Relaxed structures from a DFT study of N on As's site next to a vacancy of As in GaAs (F-43m)

They can include metastable forms, forms that only their symmetry keeps from distorting, and reference structures, such as a clean host or a free molecule. Many lattices were held, and may come from another functional. Learned potentials proposed many of the starting structures, and made any amorphous part.

A supercell with the defect (106 As, 108 Ga and 1 N atoms, charge +3), relaxed in r2SCAN:
215
Lattice="0 0 -17.0037 17.0042 0 0 0 -17.0043 0" pbc="T T T"
Ga 11.313 -16.998 -16.994
Ga 14.12 -14.119 -16.985
Ga 11.316 -11.315 -16.998
Ga 16.998 -11.313 -16.993
Ga 2.846 -8.514 -16.987
Ga 8.478 -8.478 -16.989
Ga 3.379 -3.379 -16.958
Ga 8.515 -2.845 -16.987
Ga 16.68 -16.68 -16.712
As 4.268 -7.037 -15.652
As 1.486 -4.269 -15.683
As 7.038 -4.268 -15.652
As 4.27 -1.486 -15.683
As 1.454 -15.563 -15.571
As 7.089 -15.592 -15.585
As 12.743 -15.585 -15.586
As 4.256 -12.75 -15.583
As 9.915 -12.753 -15.587
As 15.586 -12.743 -15.586
As 1.421 -9.918 -15.58
As 7.084 -9.918 -15.586
As 12.753 -9.915 -15.587
As 9.919 -7.084 -15.587
As 15.592 -7.088 -15.585
As 12.751 -4.255 -15.583
As 15.564 -1.453 -15.571
As 9.919 -1.421 -15.58
Ga 5.669 -14.178 -14.172
Ga 11.328 -14.163 -14.159
Ga 2.841 -11.328 -14.165
Ga 8.501 -11.337 -14.164
Ga 14.163 -11.328 -14.159
Ga 0.003 -8.507 -14.164
Ga 5.682 -8.473 -14.196
Ga 11.337 -8.501 -14.164
Ga 2.861 -5.698 -14.167
Ga 8.474 -5.682 -14.196
Ga 14.179 -5.668 -14.172
Ga 5.698 -2.861 -14.167
Ga 0.077 -2.823 -14.191
Ga 11.329 -2.841 -14.165
Ga 2.823 -0.077 -14.191
Ga 8.507 -0.003 -14.164
Ga 14.136 -16.989 -14.134
Ga 16.99 -14.135 -14.134
As 4.247 -15.626 -12.793
As 7.081 -12.758 -12.754
As 12.751 -12.751 -12.751
As 4.259 -9.898 -12.77
As 9.919 -9.919 -12.752
As 1.42 -7.085 -12.758
As 7.085 -7.084 -12.753
As 12.758 -7.08 -12.754
As 4.256 -4.256 -12.759
As 9.899 -4.259 -12.77
As 15.626 -4.247 -12.793
As 7.085 -1.42 -12.758
As 9.916 -15.588 -12.749
As 15.586 -15.586 -12.747
As 1.428 -12.743 -12.741
As 15.588 -9.916 -12.749
As 1.428 -1.427 -12.738
As 12.743 -1.427 -12.741
Ga 17.001 -17.001 -11.327
Ga 2.84 -14.188 -11.347
Ga 8.499 -14.171 -11.33
Ga 14.163 -14.162 -11.328
Ga -0.001 -11.327 -11.324
Ga 5.67 -11.331 -11.341
Ga 11.334 -11.334 -11.332
Ga 2.846 -8.498 -11.337
Ga 8.505 -8.504 -11.333
Ga 14.171 -8.498 -11.33
Ga 0.011 -5.665 -11.342
Ga 5.674 -5.673 -11.331
Ga 11.332 -5.67 -11.341
Ga 2.853 -2.852 -11.323
Ga 8.498 -2.846 -11.337
Ga 14.189 -2.84 -11.347
Ga 5.666 -0.01 -11.342
Ga 11.327 0.001 -11.324
As 1.422 -15.589 -9.919
As 7.077 -15.595 -9.921
As 12.75 -15.587 -9.917
As 4.251 -12.758 -9.919
As 9.917 -12.754 -9.919
As 15.587 -12.75 -9.917
As 1.423 -9.907 -9.917
As 7.083 -9.919 -9.918
As 12.754 -9.917 -9.919
As 4.254 -7.083 -9.916
As 9.919 -7.083 -9.918
As 15.595 -7.077 -9.921
As 1.422 -4.256 -9.918
As 7.083 -4.253 -9.916
As 12.759 -4.251 -9.919
As 4.256 -1.422 -9.918
As 9.908 -1.423 -9.917
As 15.59 -1.422 -9.919
Ga 0.003 -14.166 -8.509
Ga 5.671 -14.182 -8.493
Ga 11.333 -14.168 -8.502
Ga 2.846 -11.317 -8.497
Ga 8.503 -11.337 -8.503
Ga 14.169 -11.332 -8.501
Ga 0.003 -8.493 -8.497
Ga 5.671 -8.501 -8.499
Ga 11.338 -8.503 -8.503
Ga 2.845 -5.663 -8.498
Ga 8.501 -5.671 -8.498
Ga 14.183 -5.671 -8.493
Ga 0 -2.846 -8.51
Ga 5.664 -2.845 -8.498
Ga 11.317 -2.845 -8.497
Ga 2.846 0.001 -8.51
Ga 8.493 -0.003 -8.497
Ga 14.167 -0.002 -8.509
As 4.255 -15.619 -7.056
As 9.913 -15.588 -7.087
As 15.584 -15.584 -7.089
As 7.082 -12.756 -7.086
As 12.752 -12.752 -7.086
As 1.415 -12.741 -7.094
As 4.249 -9.887 -7.057
As 9.921 -9.92 -7.087
As 15.589 -9.912 -7.087
As 1.433 -7.077 -7.074
As 7.086 -7.086 -7.083
As 12.756 -7.082 -7.086
As 4.254 -4.254 -7.069
As 15.62 -4.255 -7.056
As 9.887 -4.249 -7.057
As 1.423 -1.423 -7.102
As 7.077 -1.433 -7.074
As 12.741 -1.414 -7.094
Ga 8.501 -14.17 -5.672
Ga 14.166 -14.166 -5.671
Ga 2.854 -14.139 -5.699
Ga 0.004 -11.321 -5.673
Ga 5.674 -11.329 -5.676
Ga 11.337 -11.336 -5.669
Ga 8.506 -8.505 -5.674
Ga 14.17 -8.5 -5.672
Ga 5.68 -5.68 -5.656
Ga 11.329 -5.673 -5.676
Ga 14.139 -2.853 -5.699
Ga 2.822 -2.822 -5.682
Ga 0.011 -0.011 -5.719
Ga 11.321 -0.004 -5.673
Ga 2.841 -8.455 -5.617
Ga 0.038 -5.687 -5.63
Ga 8.455 -2.841 -5.616
Ga 5.687 -0.038 -5.63
As 1.38 -15.561 -4.274
As 12.742 -15.585 -4.258
As 9.915 -12.753 -4.252
As 4.254 -12.748 -4.252
As 15.585 -12.742 -4.258
As 1.427 -9.912 -4.25
As 7.089 -9.921 -4.256
As 12.754 -9.915 -4.252
As 9.922 -7.088 -4.256
As 12.748 -4.254 -4.252
As 9.912 -1.426 -4.25
As 15.561 -1.38 -4.274
As 7.084 -15.596 -4.241
As 15.596 -7.084 -4.241
As 4.268 -7.014 -4.172
As 1.551 -4.268 -4.15
As 7.014 -4.267 -4.172
As 4.268 -1.551 -4.15
Ga 3.13 -16.718 -3.12
Ga 16.719 -3.129 -3.12
Ga 11.313 -14.18 -2.833
Ga 0.012 -14.107 -2.826
Ga 5.699 -14.138 -2.845
Ga 2.853 -11.315 -2.84
Ga 8.506 -11.329 -2.837
Ga 14.18 -11.313 -2.833
Ga 0.049 -8.468 -2.841
Ga 5.681 -8.51 -2.843
Ga 11.33 -8.505 -2.836
Ga 8.511 -5.68 -2.843
Ga 14.138 -5.699 -2.845
Ga 11.316 -2.853 -2.84
Ga 8.469 -0.049 -2.841
Ga 14.108 -0.011 -2.826
Ga 3.094 -5.517 -2.572
Ga 5.517 -3.093 -2.571
As 15.54 -15.539 -1.467
As 4.285 -15.566 -1.371
As 9.888 -15.615 -1.422
As 1.42 -12.716 -1.418
As 7.095 -12.745 -1.409
As 12.729 -12.729 -1.43
As 4.261 -9.915 -1.415
As 9.896 -9.896 -1.414
As 15.615 -9.887 -1.422
As 7.061 -7.061 -1.438
As 12.745 -7.094 -1.409
As 1.512 -7.043 -1.417
N 4.335 -4.335 -1.384
As 9.915 -4.26 -1.415
As 15.566 -4.285 -1.371
As 7.043 -1.512 -1.417
As 12.716 -1.42 -1.418
Ga 5.572 -5.572 -0.183
Ga 8.506 -14.175 0
Ga 2.828 -14.115 -0.014
Ga 5.671 -11.331 0
Ga 14.175 -8.505 0
Ga 0.033 -5.735 -0.011
Ga 11.332 -5.671 0.001
Ga 14.115 -2.827 -0.014
Ga 5.735 -0.033 -0.011
